Simulation summary

According to PBEsol + Landauer transport, O at the (11-24)[1-100] symmetric tilt grain boundary in hcp Ru (interstitial, 3.1 solute atoms per nm²) (remark: the same calculation in r2SCAN missed its lab check on pure metals' clean boundaries; may not be converged) has a solute contribution to the specific grain boundary resistance of -0.14 fΩ m², a resistance-area product of 0.601 fΩ m², a 1 − T̄ (T̄ = mean electron transmission probability) of 51.3 % and a Landauer–Büttiker conductance per unit area of 0.8533 ×10¹⁵ S/m².
At the PBEsol + Landauer transport level, the tungsten-containing Σ = 3 (110) twist boundary in body-centred cubic Mo (solute in place of Mo, solute density per area 1.19 nm⁻²) (remark: the same calculation in r2SCAN missed its lab check on pure metals' clean boundaries; the solute hardly binds there; the solute's site lies off the boundary plane; may not be converged) shows a solute contribution to the specific grain boundary resistance of 0 fΩ m², a resistance-area product of 0.741 fΩ m², a 1 − T̄ (T̄ = mean electron transmission probability) of 47.0 % and a Landauer–Büttiker conductance per unit area of 0.6345 ×10¹⁵ S/m².
According to PBEsol + Landauer transport, Zn at the [1-10]-tilt Σ11 (113) symmetric grain boundary in fcc Ir (solute in place of Ir, solute density per area 2.72 nm⁻²) (remark: the same calculation in r2SCAN missed its lab check on pure metals' clean boundaries; may not be converged) has a solute contribution to the specific grain boundary resistance of 0.184 fΩ m², a resistance-area product of 0.462 fΩ m², a 1 − T̄ (T̄ = mean electron transmission probability) of 48.6 % and a Landauer–Büttiker conductance per unit area of 1.052 ×10¹⁵ S/m².
At the PBEsol + Landauer transport level, Si at the [1-10]-tilt Σ11 (113) symmetric grain boundary in fcc Cu (solute in place of Cu, solute density per area 3.14 nm⁻²) (remark: the same calculation in r2SCAN missed its lab check on pure metals' clean boundaries; may not be converged) shows a solute contribution to the specific grain boundary resistance of 0.129 fΩ m², a resistance-area product of 0.194 fΩ m², a 1 − T̄ (T̄ = mean electron transmission probability) of 18.1 % and a Landauer–Büttiker conductance per unit area of 0.9311 ×10¹⁵ S/m².
According to PBEsol + Landauer transport, Si substituting for Ni at the Σ3 (111)[1-10] symmetric tilt grain boundary in CsCl-type NiAl (7.04 solute atoms/nm²) (remark: the same calculation in r2SCAN missed its lab check on pure metals' clean boundaries; may not be converged) has a solute contribution to the specific grain boundary resistance of 0.912 fΩ m², a resistance-area product of 1.59 fΩ m², a 1 − T̄ (T̄ = mean electron transmission probability) of 63.3 % and a Landauer–Büttiker conductance per unit area of 0.3978 ×10¹⁵ S/m².
According to PBEsol + Landauer transport, L12 Al3Sc Σ5 (210)[001] STGB containing P substituted for Al (0.89 solute atoms/nm²) (remark: the same calculation in r2SCAN missed its lab check on pure metals' clean boundaries; may not be converged) has a solute contribution to the specific grain boundary resistance of 0.16 fΩ m², a resistance-area product of 1.64 fΩ m², a 1 − T̄ (T̄ = mean electron transmission probability) of 48.7 % and a Landauer–Büttiker conductance per unit area of 0.2972 ×10¹⁵ S/m².
According to r2SCAN + Landauer transport, C at the [1-10]-tilt Σ11 (113) symmetric grain boundary in fcc Rh (interstitially segregated, 1.19 solute atoms per square nanometre) (remark: this method missed its lab check on pure metals' clean boundaries) has a solute contribution to the specific grain boundary resistance of 0.014 fΩ m², a resistance-area product of 0.208 fΩ m², a 1 − T̄ (T̄ = mean electron transmission probability) of 32.9 % and a Landauer–Büttiker conductance per unit area of 1.584 ×10¹⁵ S/m².
At the LAK + Landauer transport level, sulfur incorporated on aluminum sites at the Σ9 symmetric tilt GB (plane (221), rotation axis [1-10]) in CsCl-type RuAl (1.25 solute atoms/nm²) (remark: the same calculation in r2SCAN missed its lab check on pure metals' clean boundaries; may not be converged) shows a solute contribution to the specific grain boundary resistance of 0.042 fΩ m², a resistance-area product of 0.943 fΩ m², a 1 − T̄ (T̄ = mean electron transmission probability) of 56.5 % and a Landauer–Büttiker conductance per unit area of 0.5990 ×10¹⁵ S/m².
According to r2SCAN + Landauer transport, the Co-doped Σ7 (321)[-111] symmetric tilt grain boundary of bcc W (solute in place of W, solute density per area 5.32 nm⁻²) (remark: this method missed its lab check on pure metals' clean boundaries; the solute changed the boundary's structure; what a magnetic solute adds depends strongly on the functional; the functionals differ on the solute's moment; may not be converged) has a solute contribution to the specific grain boundary resistance of 0.35 fΩ m², a resistance-area product of 1.53 fΩ m², a 1 − T̄ (T̄ = mean electron transmission probability) of 55.9 % and a Landauer–Büttiker conductance per unit area of 0.3665 ×10¹⁵ S/m².